Simulation summary

Ca2Rh3Ni (R-3m), +1% [1-100] uniaxial strain; PET-OMat-S (machine-learned potential); mean atomic volume 17.4 Å³/atom
Ga4AlAs3N2 (C2), at 4 GPa; r²SCAN; mean atomic volume 16.6 Å³/atom
MgZn3O4 (Pm); PBEsol (remark: doubtful); ε(0) 8.8
TaWNbRu (F-43m); PET-OMAD-S (machine-learned potential); Hill-averaged shear modulus GH 100.1 GPa; VRH-averaged elastic modulus E 264.0 GPa; single-crystal elastic constant C11 382.3 GPa; single-crystal elastic constant C12 171.5 GPa; single-crystal elastic constant C44 96.77 GPa; Poisson's ratio (Voigt–Reuss–Hill average) 0.318
GaSnO3 (P-31m); PBEsol; single-crystal elastic constant C13 67.15 GPa; single-crystal elastic constant C33 131.8 GPa; single-crystal elastic constant C44 28.34 GPa; Poisson's ratio (Voigt–Reuss–Hill average) 0.323; polycrystalline longitudinal sound velocity 5.618 km/s; transverse acoustic velocity vT in polycrystalline form 2.874 km/s
Sr4PBiO (I4mm); PBEsol; Hill-averaged shear modulus GH 28.48 GPa; VRH-averaged elastic modulus E 70.35 GPa; single-crystal elastic constant C11 87.63 GPa; single-crystal elastic constant C12 27.85 GPa; single-crystal elastic constant C13 22.70 GPa
Cu4As (I4/m), +1.2% [110] uniaxial strain; PBEsol; computed electronic band gap 0.00 eV
NbCu2Pt (P4/mmm), on the lattice of NbRu2Pt; rev-vdW-DF2; near-Fermi-level density of states (DOS, window half-width ≈ 0.2 eV) 1.460 states/eV per atom; mean magnitude of the group velocity on the Fermi surface 2.414 10⁵ m/s
SrZn2P2 (I4/mmm); TM (remark: doubtful: the gap is so narrow that the bands may be inverted); average electron effective mass 0.29 m0
GeSn6C (P3m1); optB86b-vdW; computed electronic band gap 0.00 eV
half-Heusler ZrRhBi, biaxially strained by -1% in the (001) plane; r²SCAN; lowest Γ-point phonon frequency excluding acoustic modes (imaginary reported as negative) 155.9 1/cm; average ε∞ 17.14; polarization-averaged long-wavelength refractive index 4.140
Be4Se3O (P-43m); AM05 (remark: without LO-TO splitting); maximum zone-center phonon frequency (no LO-TO splitting) 644 1/cm